At the r2SCAN+DMFT at 600 K with a fixed double counting, paramagnetic level, Ta2NbCo9 (space group R-3m) shows an Eg (DMFT, paramagnetic) of 0.0 eV, a mass renormalisation factor within DMFT of 1.43, a maximum root-mean-square z component of the instantaneous local moment in DMFT of 1.72 Bohr magnetons and a maximum persistent local magnetic moment along one axis in the paramagnetic state (DMFT) of 0.21 Bohr magnetons.